Computed values

When Ti$_4$Ru$_2$Fe$_4$Ir$_2$ZnGa$_3$ [#42] is calculated with PBEsol, the density of states within about 0.4 eV of the Fermi energy is 0.822 states/eV per atom, the spin polarization ratio near the Fermi energy is -42.86 %, the maximum atom-resolved spin moment is 0.811 μ_B and the ΔE$_{mix}$ vs. P$\bar{4}$m2 Ti$_2$RuFe$_2$IrGa$_2$ and P$\bar{4}$m2 Ti$_2$RuFe$_2$IrZn$_2$ is 4.499 meV/atom.
We ran LDA on a $\mathrm{Ni_{Pd}}$[0] center in PdNiIn$_2$ [#225] (32 atoms/cell) and found that its density of states within about 0.4 eV of the Fermi energy is 0.464 states/eV per atom.
We ran vdW-DF2 on SrZnSn [#194] and found that its density of states within about 0.4 eV of the Fermi energy is 0.247 states/eV per atom.
We ran HSE06 on NbCo$_4$Al [#216] and found that its density of states within about 0.4 eV of the Fermi energy is 0.254 states/eV per atom, its spin polarization ratio near the Fermi energy is -28.17 % and its maximum atom-resolved spin moment is 1.972 μ_B.